Calculations on Bi2Ge2S5 (space group Pc) with r2SCAN+rVV10 yield a magnetic moment of 0.00 μ_B/atom.
With r2SCAN+U, we obtain for NiO2V (space group R-3m) a calculated energy gap of 0.99 eV.
With GGA-PBEsol, we obtain for the (100) facet of Mn11Nb4V3 (space group P4/mmm) a surface formation energy of 2.96 J m-2.
Calculations on the (11-26) facet of At4CsRb2Tl (space group R-3m) with r2SCAN+rVV10 yield a surface formation energy of 0.25 J m-2.
With r2SCAN+U, we obtain for CuF6KNi (space group Pnma) an E_f of -2.24 eV per atom.
With r2SCAN+U, we obtain for FeHf2InO6 (space group Pc) an E_f of -2.90 eV per atom.
With r²SCAN, we obtain for Heusler Co2SiTi a density ρ of 6.90 g cm⁻³, an E_hull (compound itself excluded from the hull) of -98 meV per atom, a cohesive energy of 5.39 eV per atom and a N(EF) of 0.20 per eV per atom.
Calculations on LaMnF6 (space group Cmcm) with r2SCAN+U yield a cell volume per atom of 14.1 Å^3/atom.